DFT results

Task: estimate the r2SCAN meta-GGA result for orthorhombic Zr₄Rh₃Cu (space group Pmmm).
Answer: reflection dip wavelength λ_dip 460 nm and reflectivity at the dip 32 %

Task: estimate the r2SCAN meta-GGA result for monoclinic Na(N₂H₄)₂(BH₄) (space group Cc).
Answer: 2p orbital population per B atom (occupied states) 2.8, boron 2p band centre (filled states only, valence band top at zero) -1.33 eV, 2p orbital population per N atom (occupied states) 3.9, nitrogen 2p band centre (filled states only, valence band top at zero) -3.84 eV, 1s orbital population per H atom (occupied states) 0.6 and hydrogen 1s band centre (filled states only, valence band top at zero) -4.00 eV

Q: What does r2SCAN+rVV10 give for triclinic C₁₀H₈BrN₃O₂ (space group P1̄)?
A: The effective mass of holes in the [110] direction is 3.5 m_0 and the effective mass of holes in the [11̄0] direction is 4.7 m_0.

Q: What does r2SCAN+U give for rhombohedral Tl₂MgCr₃F₁₂ (space group R3̄m)?
A: The modulus of the Cr atomic spin moment with SO coupling is 2.67 μ_B and the net spin magnetisation including spin-orbit coupling is 10.00 μB per formula unit.